Simulation summary

Task: estimate the r2SCAN+rVV10 result for orthorhombic CuBa2AsP [#36].
Answer: Re(ε) at 633 nm 5.4 and imaginary relative permittivity (2nk) at 633 nm 7.2

Task: estimate the r2SCAN result for monoclinic Al3CuPt [#11].
Answer: bulk modulus K 129 GPa